## TaPtSi (space group Pnma)
DFT (PBEsol) results
V/N: 14.9 Å^3/atom

## Zn2SiO4-V (space group Imma), In substituting for Zn (site 2 of 3), 1 in 8
HSE06 hybrid DFT results
theoretical maximum gap around the Fermi energy: 3.384 eV
theoretical energy separation between the highest filled and lowest empty states: 0.000 eV
expt.: undoped Zn2SiO4 (willemite, R-3): band gap 5.4 eV